Calculated properties

r²SCAN+rVV10 gives a gain peak (mostly the antisymmetric deformation of CH3 bonded to Si) in the infrared difference spectrum (after less before, reacting groups only, field normal to the surface, 20 cm-1 line width) of the step Hf-O-H* + SiMe3(NMe2) → Hf-O-SiMe3* + HNMe2 (earlier: HfCl4 binds at O-H and loses Cl as HCl, then H2O replaces the grafted group's Cl with OH, releasing HCl (three times)) on low-cristobalite SiO₂(101) (single-silanol coverage: 4.9 nm⁻²) (slab model with a cell area of 1.6 nm²) (remark: such values missed their lab check in r2SCAN+rVV10; the product may have lower forms) a harm. freq. of 1447 cm-1.